Simulation summary

La6S5Sb (space group C2/m, No. 12) by r2SCAN+rVV10 → wavelength (dip in reflectance) 600 nm, reflectance (dip in reflectance) 10 %
YbCdGe (space group P-62m) by r2SCAN → resistivity times mean free path along worst axis 214 ×10⁻¹⁶ Ω m²